[r2SCAN] LaScPd2Ga2 in P-3m1, (10-10) surface, 15.4 Å film: electronic DOS in a window of about ±0.2 eV centered on the Fermi energy = 0.736 states/eV per atom
[r2SCAN] ScPtGe(001) surface in No. 62, 11.1 Å film (remark: doubtful): electronic DOS in a window of about ±0.2 eV centered on the Fermi energy = 0.468 states/eV per atom
[HSE12] MnAl2Ge in Cmcm: electronic DOS in a window of about ±0.2 eV centered on the Fermi energy = 0.251 states/eV per atom, spin polarisation of the electronic states near the Fermi level = -22.08 %, largest on-site spin moment = 2.138 μ_B
[HSE06] FeCo3Ga2 in P4/mmm, (110) surface, 6.0 Å film: electronic DOS in a window of about ±0.2 eV centered on the Fermi energy = 0.210 states/eV per atom, spin polarisation of the electronic states near the Fermi level = 1.99 %, largest on-site spin moment = 3.341 μ_B
[r2SCAN+SOC] AgZn4(001) surface in No. 12, 11.0 Å film: electronic DOS in a window of about ±0.2 eV centered on the Fermi energy = 0.254 states/eV per atom
[r2SCAN] ZrCoGe(010) surface in No. 62, 9.7 Å film: electronic DOS in a window of about ±0.2 eV centered on the Fermi energy = 0.787 states/eV per atom
[PBEsol] Mg5Rh4Ga2(001) surface in No. 2, 7.5 Å film: electronic DOS in a window of about ±0.2 eV centered on the Fermi energy = 0.455 states/eV per atom
[mTASK] MoPd3 in No. 166: electronic DOS in a window of about ±0.2 eV centered on the Fermi energy = 0.925 states/eV per atom, Fermi velocity averaged over the Fermi surface = 4.384 10⁵ m/s
[r2SCAN-L] RuCo2Al3 in No. 123: electronic DOS in a window of about ±0.2 eV centered on the Fermi energy = 0.376 states/eV per atom
[LDA] WReS3Se in Cm: electronic DOS in a window of about ±0.2 eV centered on the Fermi energy = 0.472 states/eV per atom
[r2SCAN+SOC] NbV4W5(110) surface in No. 123, 6.5 Å film (remark: doubtful): electronic DOS in a window of about ±0.2 eV centered on the Fermi energy = 0.986 states/eV per atom
[r2SCAN] TaRu2Ge, (100)-oriented film, about 8 Å thick (on the ordered crystal's own axes): electronic DOS in a window of about ±0.2 eV centered on the Fermi energy = 0.809 states/eV per atom
[PBEsol] Fe5Ni7(100) surface in No. 12, 15.8 Å film: electronic DOS in a window of about ±0.2 eV centered on the Fermi energy = 0.922 states/eV per atom, spin polarisation of the electronic states near the Fermi level = -62.27 %, largest on-site spin moment = 2.994 μ_B
[HSE06] HfIrCoIn in No. 216: electronic DOS in a window of about ±0.2 eV centered on the Fermi energy = 0.257 states/eV per atom, spin polarisation of the electronic states near the Fermi level = 82.03 %, largest on-site spin moment = 1.614 μ_B
[vdW-DF3-opt2] LaNiAu2 in Cmcm: electronic DOS in a window of about ±0.2 eV centered on the Fermi energy = 0.524 states/eV per atom
[PBEsol] Ti3MoC4 in I4/mmm: electronic DOS in a window of about ±0.2 eV centered on the Fermi energy = 0.295 states/eV per atom, G_VRH = 218.8 GPa, Hill-averaged Young's modulus = 526.9 GPa, elastic stiffness constant C11 = 650.6 GPa, elastic stiffness constant C12 = 128.2 GPa, elastic stiffness constant C13 = 120.0 GPa
[r2SCAN+rVV10] YNi4GaAl2 in R-3m, (10-10) surface, 5.8 Å film: electronic DOS in a window of about ±0.2 eV centered on the Fermi energy = 0.591 states/eV per atom
[PBEsol] Mn3Ru2CoAs3 in Amm2, (010) surface, 11.0 Å film: electronic DOS in a window of about ±0.2 eV centered on the Fermi energy = 0.743 states/eV per atom, spin polarisation of the electronic states near the Fermi level = -22.91 %, largest on-site spin moment = 3.590 μ_B
[r2SCAN+D3(BJ)] Hf2O in No. 58: electronic DOS in a window of about ±0.2 eV centered on the Fermi energy = 0.268 states/eV per atom
[r2SCAN] Rh4Zn3Sb(100) surface in No. 139, 6.5 Å film: electronic DOS in a window of about ±0.2 eV centered on the Fermi energy = 0.548 states/eV per atom
[PBEsol] VWFe2 in No. 123: electronic DOS in a window of about ±0.2 eV centered on the Fermi energy = 0.512 states/eV per atom, Fermi velocity averaged over the Fermi surface = 3.523 10⁵ m/s, G_VRH = 126.9 GPa, Hill-averaged Young's modulus = 332.5 GPa, elastic stiffness constant C11 = 541.7 GPa, elastic stiffness constant C12 = 155.5 GPa
[HSE06] GdPtSi, (110)-oriented film, about 7 Å thick, with Pd for the outermost Pt: electronic DOS in a window of about ±0.2 eV centered on the Fermi energy = 0.399 states/eV per atom, spin polarisation of the electronic states near the Fermi level = 23.41 %, largest on-site spin moment = 7.148 μ_B
[r2SCAN] scheelite-type KRuO4(001) surface, 12.6 Å film: electronic DOS in a window of about ±0.2 eV centered on the Fermi energy = 0.439 states/eV per atom, spin polarisation of the electronic states near the Fermi level = 99.65 %, largest on-site spin moment = 0.456 μ_B
[rMGGAC] WCrB(001) surface in No. 62, 10.6 Å film: electronic DOS in a window of about ±0.2 eV centered on the Fermi energy = 0.598 states/eV per atom